1. CoPtNi [Imm2], (010) surface, 7.3 Å film: vdW-DF-cx net spin moment 0.99 μB per atom
2. LuScSi2O7 [C2]: r²SCAN effective mass of electrons 2.14 m_e
3. B32 NaIn: GGA-PBEsol density of states within about 0.2 eV of the Fermi energy 0.264 states/eV per atom, mean Fermi velocity ⟨vF⟩ 7.361 10⁵ m/s
4. ordered Hf0.4Zr0.2Ti0.4S2 [C2], 2D slab, 2-layer: rev-vdW-DF2 conduction band minimum below the vacuum level 5.84 eV
5. In2GaSb3 [Cm], Sn atom occupying a Ga lattice site (Sn_Ga), site fraction 1/5: r²SCAN (remark: doubtful) substitution energy 0.64 eV
6. In3AlGaN2As3 [Cm]: MACE-MPA-0 (machine-learned potential) E_form -0.21 eV per atom
7. ordered In0.5Ga0.5Se0.5Te0.5 [P3m1], As atom occupying a Se lattice site (As_Se) (next to 3 In), site fraction 1/8: LDA (remark: doubtful: the moment doesn't fit the electron count, so bands are partly filled on this k-mesh) net μ_spin per cell 0.584 Bohr magnetons, largest local magnetic moment (spin contribution) 0.074 Bohr magnetons
8. MnP-type nickel monosilicide: r2SCAN+rVV10 density of states within about 0.4 eV of the Fermi energy 0.246 states/eV per atom
9. kochkarite (PbBi4Te7): HSE06@PBE computed largest energy gap near the Fermi level 0.540 eV, computed occupied-unoccupied gap 0.540 eV [expt.: band gap 0.2 eV]
10. AlBNAs [Cm], (010) surface, d_slab = 5.3 Å: LDA (remark: doubtful: the cells may differ in a second way, such as a distortion that only some of them made, so their differences needn't come from the stated change) ionization potential 5.43 eV
11. In2GaAl3Sb6 [Cm]: r²SCAN cell parameter a 14.75 Å, unit-cell parameter b 4.453 Å, lattice parameter c 12.60 Å, mass density 4.926 g/cm³, average distance from each atom to its closest neighbor 2.691 Å, lattice angle β of the conventional cell 115.2 °
12. In2AlPAs2 [P3m1]: GGA-PBE E_form -0.31 eV per atom